According to r2SCAN, WFe4Al5 (P4/mmm) has a computed band gap of 0.00 eV.
According to HSE06, orthorhombic Rb2Se3 (No. 36) has a computed band gap of 1.57 eV.
At the HSE06 level, Ag3PtCl8 (C222) shows a computed band gap of 0.00 eV.
At the r2SCAN level, Mg3Au3Zn2 (Immm) shows a computed band gap of 0.00 eV.
At the HSE06 level, Ba3SrMo4O16 (P1) shows a computed band gap of 5.49 eV.
At the HSE06 level, tetragonal Rb5LiO2Se (No. 123) shows a computed band gap of 2.05 eV.
At the r2SCAN level, RbHgF2 (Pm) shows a computed band gap of 2.45 eV.
According to r2SCAN, SrCu2SeS (Cmcm) has a computed band gap of 0.00 eV.
At the HSE06 level, MnTa4S8 (P63/mmc) shows a computed band gap of 0.00 eV. In experiments on it, the band gap is 0 eV (metallic, no gap).
At the r²SCAN+rVV10 level, tetragonal KNaHgTe2 (No. 119) shows a computed band gap of 0.57 eV.
At the HSE06 level, trigonal K3ScOs2O9 (No. 164) shows a computed band gap of 0.00 eV.
At the HSE06 level, orthorhombic RbGdCdSe3 (No. 63) shows a computed band gap of 3.00 eV.
At the HSE06 level, orthorhombic BiCu3S4 (No. 31) shows a computed band gap of 0.00 eV.
At the r2SCAN level, Ti3WAl2 (P4/mmm) shows a computed band gap of 0.00 eV.
According to r²SCAN+rVV10, orthorhombic RbAlCl4 (No. 62) has a computed band gap of 6.12 eV.
According to HSE06, CsPrCdSe3 (Cmcm) (remark: 4f levels left out) has a computed band gap of 2.95 eV.
According to HSE06, monoclinic La2N2Te (No. 15) has a computed band gap of 1.27 eV.
At the HSE06 level, monoclinic C7H7IO2 (No. 4) shows a computed band gap of 3.38 eV.
At the HSE06 level, rhombohedral ZrTi4Se8 (No. 166) shows a computed band gap of 0.00 eV.
At the r2SCAN level, monoclinic KRa2ReO6 (No. 14) shows a computed band gap of 2.41 eV.
At the HSE06 level, triclinic Ge8Se7S (No. 2) shows a computed band gap of 1.41 eV.
According to HSE06, monoclinic La2I5Cl (No. 6) has a computed band gap of 3.28 eV.
According to HSE06, cubic Cs2PbGeBr6 (No. 225) has a computed band gap of 1.49 eV.
According to HSE06, monoclinic Na2TlRhO4 (No. 10) has a computed band gap of 2.09 eV.
At the r2SCAN level, orthorhombic La3Ga2Sn2 (No. 71) shows a computed band gap of 0.00 eV.
According to HSE06, monoclinic SrBi2Mo4O16 (No. 15) has a computed band gap of 3.95 eV.
At the HSE06 level, orthorhombic SrLaAgSe3 (No. 63) shows a computed band gap of 2.28 eV.
At the HSE06 level, orthorhombic Na5VCl8 (No. 65) shows a computed band gap of 3.04 eV.
According to r2SCAN, orthorhombic La2IrPdSi4 (No. 38) has a computed band gap of 0.00 eV.
According to r2SCAN, orthorhombic LaCo2Ga3 (No. 63) has a computed band gap of 0.00 eV.
According to HSE06, tetragonal PbAcO2Cl (No. 107) has a computed band gap of 3.66 eV.
According to HSE06, CaMgSi2P4 (I-4) has a computed band gap of 1.95 eV.